First-principles data

* zinc-blende gallium(III) arsenide, tungsten incorporated on the gallium sublattice (WGa), charge 0, spin 1/2, about D2d symmetry, nucleus: Ga with 4 As at 2.45 to 2.47 Å, 4.02 Å from the atom with the most spin, mean of 8 alike: DD-PBE0 on HSE06 geometries (remark: the ground state is unsure) atomic spin population (Voronoi partitioning) 0.004 electrons
* alpha-aluminum oxide (space group R3̄c), silver incorporated on the aluminum sublattice (AgAl), charge 0, spin 1, about C3 symmetry, nucleus: Ag with 6 O at 2.04 to 2.13 Å, part of the defect and with the most spin: PBEsol on HSE06 geometries atomic spin population (Voronoi partitioning) 0.771 electrons